DFT results

With DFT-r2SCAN, we obtain for monoclinic Sc₆Ge₂PS₃ (space group C2/m) a mean Bader effective charge QB of Sc of 1.65 e, a mean Bader effective charge QB of Ge of -1.81 e, a mean Bader effective charge QB of P of -1.83 e and a mean Bader effective charge QB of S of -1.49 e.